Calculated properties

crystal  system  functional  remark  result
bare Ti(0001) slab  O atom (in OH; bonded to H, and to 3 Ti of the surface) of reacted acetic acid (split into C2H3O (on Ti) and OH (on Ti)), θ = 0.84 nm⁻²  RPBE ΔSCF on r2SCAN+rVV10 geometries  its lab check passed, but had no case like this; other products may be lower  BE(O 1s) relative to the Fermi edge with single-line experimental calibration 532.71 eV
TiO₂(001) (anatase, hydroxylated, terminal OH at 4.7 nm⁻²)  surface O atom (bonded to H and Ti, and to Ga of the adsorbate; donating an H bond to O; 0.1 Å below the adsorbate-free surface's top heavy atom) beside intact adsorbed GaMe3, θ = 0.78 nm⁻²  PBEsol ΔSCF on r2SCAN+rVV10 geometries  its lab check passed, but had no case like this; the real surface's full reconstruction is left out  EB(O 1s) (adsorbate-free surface E_vac = 0, calibrated to one experimental line) 536.52 eV; O 1s CLS relative to the substrate component 0.83 eV
bare, unpassivated amorphous Al₂O₃  O atom (bonded to H and C, and to Al of the surface) of intact adsorbed MeOH, θ = 0.90 nm⁻²  r2SCAN ΔSCF on r2SCAN+rVV10 geometries  one small patch, and a learned potential made the glass; at best metastable, as a reacted form is lower  EB(O 1s) (adsorbate-free surface E_vac = 0, calibrated to one experimental line) 541.04 eV; O 1s CLS relative to the substrate component 4.17 eV; O 1s XPS shift due to initial-state effects, measured from the substrate's own peak 3.28 eV; O 1s final-state shift vs. the substrate line 0.89 eV
hydroxylated h-La₂O₃(0001) with 10.0 OH nm⁻²  surface O atom (bonded to H and 2 La, and to Hf of the adsorbate; 0.2 Å above the adsorbate-free surface's top heavy atom) beside the adsorbed product of the step O-Hf(NEtMe)3* + H2O → O-Hf(NEtMe)2(OH)* + HNEtMe (earlier: Hf(NEtMe)4 binds at O-H and loses NEtMe as HNEtMe), θ = 0.83 nm⁻²  HSE06 ΔSCF on r2SCAN+rVV10 geometries  its lab check passed, but had no case like this; one of several forms of this termination; the surface is metastable, as it has a lower form; the product may have lower forms; a little less sure, as it converged slowly  EB(O 1s) (adsorbate-free surface E_vac = 0, calibrated to one experimental line) 535.08 eV
a-Ta₂O₅ (4.7 OH/nm²)  surface O atom (bonded to 2 H and Ta; donating an H bond to O; 2.0 Å below the adsorbate-free surface's top heavy atom) beside reacted SiH2Cl2 (split into ClH2Si (on O) and Cl (on Ta)), θ = 0.79 nm⁻²  PBEsol ΔSCF on r2SCAN+rVV10 geometries  its lab check passed, but had no case like this; one small patch, and a learned potential made the glass; the surface is metastable, as it has a lower form; other products may be lower  EB(O 1s) (adsorbate-free surface E_vac = 0, calibrated to one experimental line) 538.98 eV; O 1s CLS relative to the substrate component 3.64 eV
bare Pt(111) slab  O atom (in C6H5CoO; bonded to C) of the adsorbed product of the step CoCp(CO)2 → Co(C5H5)(CO)* + CO*, θ = 0.94 nm⁻²  PBEsol ΔSCF on r2SCAN+rVV10 geometries  its lab check passed, but had no case like this; not fully relaxed in its magnetic state; the product may have lower forms  BE(O 1s) relative to the Fermi edge with single-line experimental calibration 531.15 eV
bare GaAs(110)  O atom (bonded to O, and to 2 Ga of the surface) of intact adsorbed O3, coverage 0.74 per nm²  PBEsol ΔSCF on r2SCAN+rVV10 geometries  its lab check passed, but had no case like this; at best metastable, as a reacted form is lower; a bond of the surface opens; less sure, as electrons probably drifted into a level that the hole pulls down  EB(O 1s) (adsorbate-free surface E_vac = 0, calibrated to one experimental line) 536.65 eV
hydroxylated monoclinic HfO₂ (001) facet with 7.6 μ-OH groups per nm²  surface O atom (bonded to H and 2 Hf, and to Si of the adsorbate; 0.2 Å above the adsorbate-free surface's top heavy atom) beside the adsorbed product of the step O-H* + Si2Cl6 → O-Si(SiCl3)Cl2* + HCl (SiCl3 = trichlorosilyl), θ = 0.95 nm⁻²  PBEsol ΔSCF on r2SCAN+rVV10 geometries  its lab check passed, but had no case like this; the product may have lower forms  EB(O 1s) (adsorbate-free surface E_vac = 0, calibrated to one experimental line) 537.82 eV; O 1s CLS relative to the substrate component 2.42 eV